First-principles data

At the PBEsol level, Ca2Ni6SnC (space group R-3m) (+2.4% biaxial strain in the (0001) plane, other dimensions held) shows a calculated E_gap of 0.00 eV.
At the SOGGA11 level, Al₄P₃Bi (space group I4̄2m) (cell parameters taken from Ga₄P₃Bi) shows a calculated smallest direct gap of 0.580 eV.
At the GW (G0W0 from r²SCAN) level, an atomically thin sheet of Mo₂S₂SeTe (biaxial strain ε_∥ = +0.8%) shows an absorptance of the freestanding film at 589 nm of 1.607 % and an absorptance of the freestanding film at 193 nm of 15.11 %.
According to HSE06+D3(BJ), Pt₃SeS₃Te₂ (space group P3m1) (P3m1 site ordering, fraction of unlike pairs = 33%) has a calculated E_gap of 0.00 eV.
At the vdW-DF level, Cs₃NbO₄ (space group Imm2) (under biaxial strain of -0.75% in the (001) plane) shows a conduction-band effective mass of 0.53 m_e.
According to r²SCAN, HfZr₃P₄ (space group P6̄m2) has a ρ of 6.465 g/cm³, an average nearest-neighbour interatomic distance of 2.609 Å, a cell length a of 3.697 Å and a c of 25.01 Å.
At the HISS level, Ga₄AlInN₆ (space group Cmmm) (-0.8% [001] uniaxial strain) shows a calculated E_gap of 2.09 eV.
At the rev-vdW-DF2 level, SO2Cl2 (space group Fdd2) (remark: doubtful: it relaxed to a cell whose proportions differ from the given one's by over 8%) shows a conduction-band effective mass of 1.14 m_e.
At the HSE06 level, CrMnCo4Al2 (space group R-3m) shows a DOS within ~0.2 eV of E_F of 0.445 states/eV per atom, a spin polarization near the Fermi level of -20.43 % and a highest spin magnetic moment among all atomic sites of 3.528 Bohr magnetons.
According to PBEsol, zinc silicate-II (-1% [001] uniaxial strain) (remark: doubtful) has a reciprocal of the direction-averaged inverse hole effective mass of 2.703 m_e.
According to r²SCAN+D3(BJ)-ATM+SOC, BaCa₂Sn (space group Cmcm) (under biaxial strain of -0.8% in the (001) plane) has an average volume per atom of 38.9 Å^3/atom.
According to MEAM (force field), Fe3Co2 (space group P-3m1) (-1.5% biaxial strain in the (0001) plane) has an average volume per atom of 12.7 Å^3/atom.